First-principles data

* As on Ga's site near the interface of HfO2 on GaAs(110), 1.1 Å into the GaAs from interface 2, the lower (110) face of GaAs against HfO2, at a site bonded to 3 As + 1 O: DFT-HSE06 (remark: one site in one model; this method missed its lab check) +2/0 trap level above the GaAs valence band edge 0.07 eV, E_CBM(GaAs) − ε(+2/0) 1.18 eV, +2/0 CTL referenced to the VBM of amorphous HfO₂ 3.18 eV, depth of the (+2/0) defect level below the conduction band edge of amorphous HfO₂ 2.37 eV